First-principles data

PBEsol+DMFT gives K2PdS2 (space group Pbam) a largest lasting moment of a d shell in the paramagnet of 0.000 μB and a largest instantaneous moment of a d shell of 0.790 μB.
PBEsol gives Cs2Rb2K4Pd3PtTe8 (space group P1) a volume of 33.9 Å³ per atom.
r²SCAN gives Sb substituting for Ge (next to 3 Ge and 1 Si) in SiGe (space group Cmc21) (1 in 18) a lattice constant a of 3.959 Å, a lattice constant b of 10.98 Å, a lattice constant c of 12.84 Å, a mean distance from the doped site to its 4 nearest neighbours of 2.631 Å and a change in volume per atom of 1.285 %.
r2SCAN+rVV10 gives a substitutional Re impurity at the Sb site (5-fold site) in stibnite Sb2S3 (space group Pnma) (on 1 of 16 sublattice sites) (remark: doubtful) a largest spin moment on one atom of 1.124 μB.
LDA predicts that a substitutional Ag impurity at the Ni site in Ni2As (space group Fm-3m) (on 1 of 16 sublattice sites) (remark: doubtful: it includes the strain energy of another functional's geometry) has a substitution energy of 1.47 eV.
HLE17 gives the (11-20) face of ScBN2 (space group P3m1) (9.1-Å-thick slab) an electron affinity of 1.81 eV.
HSE06 predicts that a two-dimensional crystal of CrOCl (space group Pmmn) (layer number N = 1) has an ionization potential of 7.70 eV.
LDA predicts that a substitutional Si impurity at the C site (next to 1 Hf and 5 Ti) in Hf2Ti3C4 (space group C2/m) (on 1 of 12 sublattice sites) has a density of states within about 0.4 eV of the Fermi level of 0.320 states/eV per atom.
MACE-MPA-0 (machine-learned potential) gives the (1 0 0) face of FeNi4Al (space group C2/m) (15.2-Å-thick slab) a surface energy of 2.55 J/m².
PBEsol predicts that a neutral Cu vacancy (next to 4 Ag and 7 Cu) in Ag2Cu7 (space group C2/m) (supercell size: 27 atoms, chemical potential limit: Ag-rich) has a formation energy of 0.96 eV.
PBEsol predicts that a (110) film of GaGe2Bi (about 8 Å thick, with Sb for the outermost Bi) has a mean distance to the nearest neighbour of 2.523 Å, a height between the outermost atoms of 7.226 Å and a distance from a replaced site to the nearest atom of the rest of the film of 2.640 Å.
r²SCAN gives the (10-10) face of Hf2Mn3Ge (space group P63/mmc) (4.3-Å-thick slab) (remark: doubtful: the cell isn't fully relaxed) a surface energy of 2.06 J/m².